When substitutional Cl on the O site in amorphous In-Ga-O (In:Ga = 3:1) (O site with d(O–Ga) = 1.97 Å and d(O–In) = 2.12, 2.19, 2.32 Å in the defect-free cell, ε_F at CBM, μ = ½E(Cl₂) and ½E(O₂)) is calculated with HSE06 (relaxed in HSE06) (remark: a learned potential made the glass; not checked against measurements; one site in one model), the defect formation energy E^f[X^q] for q = +1 is 1.84 eV. When a Ga atom (neighbours O at 1.88, 1.89, 1.94, 1.98 and 1.99 Å; nearest metal Ga at 2.80 Å; 2.9 Å from the defect) at interstitial H (charge 0; as H on metal; nearest metals Ga at 2.1 Å, Ga at 2.2 Å, Ga at 2.9 Å, Ga at 2.9 Å and In at 3.1 Å) in amorphous In-Ga oxide (In:Ga = 1:5) is calculated with r²SCAN (remark: a learned potential made the glass; the structure isn't a minimum in HSE06; this method's Ga and In couplings were 30 to 70% too small in two measured radicals; the isotropic part lacks core polarization; this form is never the stable one in HSE06), the ⁶⁹Ga isotropic hyperfine coupling constant is -27.6 MHz, the ⁶⁹Ga principal hyperfine coupling (smallest in magnitude) is -26.9 MHz, the intermediate-magnitude ⁶⁹Ga A-tensor principal component is -27.8 MHz and the largest-magnitude principal component of the gallium-69 hyperfine interaction is -28.0 MHz. We ran HISS on a near-interface Ga dangling bond with three N back-bonds at Al₂O₃/Al₀.₂₅Ga₀.₇₅N(0001) (Al₂O₃/Al₀.₂₅Ga₀.₇₅N interface 1, gallium-polar (0001) orientation of the Al₀.₂₅Ga₀.₇₅N, 0.8 Å into the Al₀.₂₅Ga₀.₇₅N) (remark: one site in one model; the same calculation in HSE06 failed its lab check on Si and SiC) and found that its spacing of the (q/q−1) and (q+1/q) charge transition levels, U_eff = ε(q/q−1) − ε(q+1/q), at q = 0 is 0.51 eV. We ran r2SCAN+rVV10 on AlCl₃ on Si(110) whose top Si atoms each carry one H (not dissociated, surface concentration 0.80E14 cm-2) and found that its vacuum level shift upon adsorption is 0.73 eV. We ran optB88-vdW//rev-vdW-DF2 on SiI₃CH₃ on the silicon-terminated PtSi(011) surface, Miller index referred to axes b < a < c (remark: the same calculation in rev-vdW-DF2 missed its lab check on binding energies) and found that its ΔG_ads (harmonic approximation, 200 °C, 10 Pa) is 0.53 eV, its ΔG_ads (harmonic approximation, 300 °C, 10 Pa) is 0.80 eV and its ΔG_ads (harmonic approximation, 400 °C, 10 Pa) is 1.06 eV. We ran scalar-relativistic r2SCAN on an isolated neutral Ga–Sn atom pair (lowest-energy electronic solution found, interaction potential in units of the bare nucleus–nucleus Coulomb energy) (remark: not checked against measurements) and found that its screening function at r = 2.2 Å is -0.000132 and its screening function at r = 2.4 Å is -0.000225. When a hafnium vacancy defect in m-HfO₂ (total magnetic moment 1 μB for q = -1 and 0 μB for q = -2, metastable configuration at q = -2) is calculated with r2SCAN + one-dimensional multiphonon theory with HSE06 coupling (remark: one charge is never the lowest (negative U); one vibration describes it poorly; the host also self-traps holes; from an extrapolated curve; near or past the s-wave limit, so it only shows fast capture; such values missed their lab check badly, and real capture can be far faster), the direct multiphonon hole capture cross-section at 300 K, charge state -2 is 2.1e-13 cm². When C on O's site in a stack of orthorhombic Hf0.5Zr0.5O2 between W(001) electrodes with 6.0 more O per nm² (outermost electrode layer at interface 1, site coordinated by 1 W + 2 Zr, 7.5×10¹³ cm⁻²) is calculated with r²SCAN (remark: one site in one model; the defect moves or rebonds away from this site; not checked against measurements), the E^f(E_F = E_F,electrode) with atomic chemical potentials μ from graphite and molecular O₂ is 4.31 eV. We ran ωB97M-V//r2SCAN+rVV10 on the reaction S-H* + SiMe3(NMe2) → S-SiMe3* + HNMe2 (first ligand exchange) on zinc-blende ZnS(110), with one H2S for each top Zn, a third of them split into SH and H (1.22 nm² cell) (remark: not checked against measurements; the reference surface relaxed to a lower form) and found that its reactant adsorption energy (negative if bound) is -0.56 eV, its ΔE_rxn from the separated reactants to the separated products is 1.36 eV, its reaction energy from separated reactants to separated products, best site found is -0.44 eV, its reaction energy from separated reactants to adsorbed products, before desorption is 0.82 eV and its E_des of the gaseous product is 0.54 eV. We ran transition-state theory on HSE06-D3(BJ)//r2SCAN+rVV10 on the ligand transfer F* + AlCl(CH3)2 → Cl* + AlF(CH3)2, which hands Cl to the added Hf atom (originally bonded to 6 F) on HfF₄(100) with one added HfF₄ unit (simulation cell with a 1.52 nm² cross-section parallel to the surface) (remark: r2SCAN+rVV10 missed its lab check on barriers; a barrierless path may exist; a higher saddle may lie on the way; a lower path may exist; the products lie above the transition state) and found that its log10 of the surface reaction rate constant in s⁻¹ at 150 °C, from the adsorbed state is 8.4, its log10 of the surface reaction rate constant in s⁻¹ at 250 °C, from the adsorbed state is 9.2 and its log10 of the surface reaction rate constant in s⁻¹ at 350 °C, from the adsorbed state is 9.8. We ran r2SCAN+rVV10 on wurtzite GaN with Ca on 16.7% of the cation sites and Si on 16.7% of the cation sites ((0001) film at -2% biaxial strain, one quasi-random Ga32Ca8Si8N48 cell) and found that its mean Born effective charge of gallium at right angles to the c axis is 2.65 e, its average Born effective charge of Ga along the c axis is 2.78 e, its mean Born effective charge of calcium at right angles to the c axis is 2.24 e, its average Born effective charge of Ca along the c axis is 2.26 e, its mean Born effective charge of silicon at right angles to the c axis is 3.16 e and its average Born effective charge of Si along the c axis is 3.28 e. When a water molecule taken up intact or as two OH groups by amorphous InGaZnO₄ formed by cooling at 3 kelvin per picosecond (average over sites adjacent to voids) is calculated with HISS (remark: a learned potential made the glass; not checked against measurements, and a related check on crystals missed), the reaction energy for dissociation of the molecule into two hydroxyls is -0.55 eV.